With MS0, we obtain for Mn4HgSeTe4 [I-4, #82] (remark: not the ground state) a calculated band-gap energy of 0.44 eV.
Calculations on Ga5In3As8 [P3m1] with r2SCANh yield a calculated band-gap energy of 0.71 eV.
Calculations on cubic antiperovskite Ca3AuN (+2.4% axial strain in the [001] direction) with HSE12s yield a calculated band-gap energy of 0.00 eV.
Calculations on CsRbK4Te2H2 [I4/mmm, #139] with LDA yield a calculated band-gap energy of 2.19 eV.
Calculations on Ba3BrCl5 [Amm2, #38] with TASK yield a calculated band-gap energy of 6.54 eV.
Calculations on AgCNTe [Cm, #8] with DD-r2SCANH yield a calculated band-gap energy of 3.59 eV.
Calculations on lonsdaleite (C) [P63/mmc] with LDA yield a calculated band-gap energy of 3.03 eV. Experimentally, C (diamond, Fd-3m) has a band gap of 5.5 eV (bulk).
Calculations on 2H-YCuO2 [P63/mmc] (at 10 GPa) with HSE06 yield a calculated band-gap energy of 4.15 eV. Experiment gives YCuO2 (phase not stated) at ambient pressure an optical gap of 3.5 eV.
Calculations on Pb2Ge2STe3 [R3m, #160] (+3.6% (0001) biaxial strain, out-of-plane dimension fixed) with RS-DDH yield a calculated band-gap energy of 1.20 eV.
Calculations on HfAgIn [P63/mmc, #194] with PBEsol yield a calculated band-gap energy of 0.00 eV.
Calculations on CuAu2In [P4/mmm] with HSE06 yield a calculated band-gap energy of 0.00 eV.
With HSE06, we obtain for Ba2SrRuO6 [I4/m, #87] (remark: not the ground state; doubtful) a calculated band-gap energy of 0.69 eV.
With r2SCANh, we obtain for Hg2SnGeP4 [I-4, #82] a calculated band-gap energy of 0.70 eV.
Calculations on RbNaPtC2 [P3m1, #156] with r2SCANh yield a calculated band-gap energy of 1.28 eV.
Calculations on Zr2CO [R-3m, #166] (-0.5% axial strain in the [0001] direction) with HSE06 yield a calculated band-gap energy of 0.00 eV.
With r2SCANh+SOC, we obtain for MgZnIn4O8 [F-43m, #216] (uniaxially strained by -2.25% along [111], zero transverse strain) a calculated band-gap energy of 3.13 eV.
With PBEsol, we obtain for Ti2Sn2Te3SSe4 [P1] (remark: doubtful: the gap is so narrow that the bands may be crossed or inverted) a calculated band-gap energy of 0.11 eV.
With HSE06, we obtain for Mg5SSe4 [I4/mmm, #139] (+1.5% (001) biaxial strain, out-of-plane dimension fixed) a calculated band-gap energy of 2.72 eV.
Calculations on Pb3Si5 [R3m, #160] with PBEsol yield a calculated band-gap energy of 0.00 eV.
With LDA, we obtain for Mg2ZrN2 [P-3m1, #164] a calculated band-gap energy of 0.00 eV.
Calculations on Ti3Cr2 [R-3m, #166] with HSE06 yield a calculated band-gap energy of 0.00 eV.
With HSE06, we obtain for YH2S2Cl [P21/m, #11] a calculated band-gap energy of 3.39 eV.
With sX-LDA, we obtain for inverse spinel magnesium orthostannate [Imma, #74] a calculated band-gap energy of 4.13 eV.
Calculations on SnSi5 [I-4m2, #119] (-1.5% axial strain in the [001] direction) with HSE06 yield a calculated band-gap energy of 0.79 eV.